Calculations on an O atom (bonded to 2 In and 1 Ga at 1.90 to 2.09 Å) in amorphous InGaZnO4 (defect-free, quenched sample 4) with LAK on r2SCAN geometries (remark: such values missed their lab check; a learned potential made the glass) yield a NQCC C_Q for ¹⁷O of 3.14 MHz.